Computed values

Task: estimate the a hydrogen-like model (on r²SCAN's band mass) result for Si on As's site in Be2Ge2As3P in C2 (remark: a hydrogen-like estimate).
Answer: defect's acceptor level, above the valence-band top 0.04 eV and defect's deepest level, from the nearer band edge 0.04 eV

Task: estimate the r²SCAN, against HSE06's band edges result for interstitial B in Ba1 O4 Sn3 in P6̄2c.
Answer: defect's acceptor level, above the valence-band top 1.87 eV

Q: What does r²SCAN, against HSE06's band edges give for Sn-site In in rutile SnO₂?
A: The defect's acceptor level, above the valence-band top is 0.85 eV, the defect's deepest level, from the nearer band edge is 0.85 eV, the peak of the defect's emission is 0.97 eV and the defect's classical barrier to capture is 0.23 eV.

Task: estimate the a hydrogen-like model (on r²SCAN+rVV10's band mass) result for Ge on Sb's site in In7AlSb8 in F-43m (remark: a hydrogen-like estimate).
Answer: defect's acceptor level, above the valence-band top 0.03 eV and defect's deepest level, from the nearer band edge 0.03 eV

Q: What does a hydrogen-like model (on r²SCAN+rVV10's band mass) give for Mg-site Na in Hg1 Mg1 S1 Se1 in R3m (remark: a hydrogen-like estimate)?
A: The defect's acceptor level, above the valence-band top is 0.06 eV and the defect's deepest level, from the nearer band edge is 0.06 eV.

Task: estimate the a hydrogen-like model (on r²SCAN's band mass) result for W-site Ta in N4 W1 Zn3 in Pmn2₁ (remark: a hydrogen-like estimate).
Answer: defect's acceptor level, above the valence-band top 0.12 eV and defect's deepest level, from the nearer band edge 0.12 eV

Q: What does r²SCAN+rVV10, against HSE06's band edges give for Ge-site Cr in Ag2 Ge1 Hg1 S2 Te2 in C2?
A: The defect's acceptor level, above the valence-band top is 0.72 eV and the defect's deepest level, from the nearer band edge is 0.14 eV.

Q: What does r²SCAN, against HSE06's band edges give for P on Mo's site in Cu4Mo5O17 in P-1?
A: The defect's acceptor level, above the valence-band top is 0.35 eV and the defect's deepest level, from the nearer band edge is 0.35 eV.

Q: What does r²SCAN+rVV10, against HSE06's band edges give for Te-site Bi in Se1 Te3 Zn4 in P4̄3m?
A: The defect's acceptor level, above the valence-band top is 0.73 eV and the defect's deepest level, from the nearer band edge is 0.73 eV.

Task: estimate the a hydrogen-like model (on r²SCAN's band mass) result for interstitial N in Ge64 Pd1 in R3̄m (remark: a hydrogen-like estimate).
Answer: defect's acceptor level, above the valence-band top 0.02 eV and defect's deepest level, from the nearer band edge 0.02 eV

Task: estimate the a hydrogen-like model (on r²SCAN+rVV10's band mass) result for interstitial F in As4 In2 Sn1 Zn1 in I4̄2m (remark: a hydrogen-like estimate).
Answer: defect's acceptor level, above the valence-band top 0.02 eV and defect's deepest level, from the nearer band edge 0.02 eV

Task: estimate the r²SCAN, against HSE06's band edges result for Si-site Cr in Cu2 Se2 Si1 Te2 Zn1 in C2.
Answer: defect's acceptor level, above the valence-band top 0.83 eV and defect's deepest level, from the nearer band edge 0.52 eV

Q: What does r²SCAN, against HSE06's band edges give for S-site As in Be1 S2 Zn1 in R3m?
A: The defect's acceptor level, above the valence-band top is 1.16 eV and the defect's deepest level, from the nearer band edge is 1.16 eV.

Q: What does r²SCAN, against HSE06's band edges give for Mo-site Zr in Ba3 Mo2 O9 in R3̄c?
A: The defect's acceptor level, above the valence-band top is 1.55 eV and the defect's deepest level, from the nearer band edge is 1.55 eV.

Task: estimate the r²SCAN, against HSE06's band edges result for Li on Mg's site in Ca2MgO3 in P-3m1.
Answer: defect's acceptor level, above the valence-band top 1.01 eV and defect's deepest level, from the nearer band edge 1.01 eV

Task: estimate the r²SCAN, against HSE06's band edges result for Te-site Sn in α-TeO₂.
Answer: defect's acceptor level, above the valence-band top 2.26 eV, defect's deepest level, from the nearer band edge 1.90 eV, peak of the defect's emission 1.27 eV and defect's classical barrier to capture 0.41 eV

Q: What does r²SCAN+rVV10, against HSE06's band edges give for Cd-site Ag in As4 Cd2 Si1 Sn1 in I4̄?
A: The defect's acceptor level, above the valence-band top is 0.35 eV and the defect's deepest level, from the nearer band edge is 0.35 eV.

Q: What does r²SCAN+rVV10, against HSE06's band edges give for Te-site Sb in Ag1 Al1 Mg2 Te4 in I4̄2m?
A: The defect's acceptor level, above the valence-band top is 1.19 eV and the defect's deepest level, from the nearer band edge is 1.19 eV.

Q: What does r²SCAN+rVV10, against HSE06's band edges give for C-site B in Bi1 C3 Co1 O3 in I4₁/amd?
A: The defect's acceptor level, above the valence-band top is 0.67 eV, the defect's deepest level, from the nearer band edge is 0.67 eV, the peak of the defect's emission is 1.26 eV and the defect's classical barrier to capture is 1.28 eV.

Q: What does r²SCAN, against HSE06's band edges give for Si-site Al in O2 Si1 in Ibam?
A: The defect's acceptor level, above the valence-band top is 2.50 eV, the defect's deepest level, from the nearer band edge is 2.50 eV, the peak of the defect's emission is 3.71 eV and the defect's classical barrier to capture is 2.45 eV.

Q: What does a hydrogen-like model (on r²SCAN+rVV10's band mass) give for interstitial F in Cu2 Mg1 Sn1 Te4 in I4̄2m (remark: a hydrogen-like estimate)?
A: The defect's acceptor level, above the valence-band top is 0.06 eV and the defect's deepest level, from the nearer band edge is 0.06 eV.

Task: estimate the r²SCAN, against HSE06's band edges result for interstitial C in Mg1 Mo2 O7 in P2₁/c.
Answer: defect's acceptor level, above the valence-band top 4.46 eV and defect's deepest level, from the nearer band edge 2.20 eV

Q: What does r²SCAN, against HSE06's band edges give for Te-site Bi in Be1 Te1 in F4̄3m?
A: The defect's acceptor level, above the valence-band top is 0.91 eV and the defect's deepest level, from the nearer band edge is 0.91 eV.

Task: estimate the a hydrogen-like model (on r²SCAN's band mass) result for Mg on Ga's site in GaAl2P3 in Cc (remark: a hydrogen-like estimate).
Answer: defect's acceptor level, above the valence-band top 0.08 eV and defect's deepest level, from the nearer band edge 0.08 eV

Task: estimate the r²SCAN+rVV10, against HSE06's band edges result for Cd-site Cu in Ag2 Cd1 Se3 Si1 Te1 in Cm.
Answer: defect's acceptor level, above the valence-band top 0.06 eV and defect's deepest level, from the nearer band edge 0.06 eV

Task: estimate the a hydrogen-like model (on r²SCAN+rVV10's band mass) result for interstitial F in In4As3P in Pmm2 (remark: a hydrogen-like estimate).
Answer: defect's acceptor level, above the valence-band top 0.02 eV and defect's deepest level, from the nearer band edge 0.02 eV

Task: estimate the r²SCAN+rVV10, against HSE06's band edges result for interstitial O in rock-salt PbS.
Answer: defect's acceptor level, above the valence-band top 0.23 eV and defect's deepest level, from the nearer band edge 0.23 eV

Q: What does r²SCAN+rVV10, against HSE06's band edges give for Se-site N in Se2 Si1 in Ibam?
A: The defect's acceptor level, above the valence-band top is 1.05 eV and the defect's deepest level, from the nearer band edge is 1.05 eV.

Q: What does r²SCAN+rVV10, against HSE06's band edges give for interstitial H in As1 Rh1 Te1 in P2₁3?
A: The defect's acceptor level, above the valence-band top is 1.00 eV and the formation energy of interstitial H⁺ at the valence-band top is 0.93 eV.

Q: What does a hydrogen-like model (on r²SCAN's band mass) give for In-site Zn in Al3 As4 In1 in P4̄3m (remark: a hydrogen-like estimate)?
A: The defect's acceptor level, above the valence-band top is 0.09 eV and the defect's deepest level, from the nearer band edge is 0.09 eV.

Task: estimate the r²SCAN+rVV10, against HSE06's band edges result for Al-site Au in Al2 Bi1 P1 in I4̄2d.
Answer: defect's acceptor level, above the valence-band top 0.62 eV and defect's deepest level, from the nearer band edge 0.62 eV

Q: What does a hydrogen-like model (on r²SCAN's band mass) give for Al-site Zn in Al1 As8 Ga7 in F4̄3m (remark: a hydrogen-like estimate)?
A: The defect's acceptor level, above the valence-band top is 0.04 eV and the defect's deepest level, from the nearer band edge is 0.04 eV.